{"compound": "lithium vanadium oxide (Li2V4O11)", "space_group": "No. 2", "method": "r2SCAN+U+rVV10", "net magnetic moment [μB/atom]": 0.00}
{"compound": "Rh2Pt2AlGe3", "space_group": "Pm", "method": "DFT-r2SCAN", "net magnetic moment [μB/atom]": 0.00}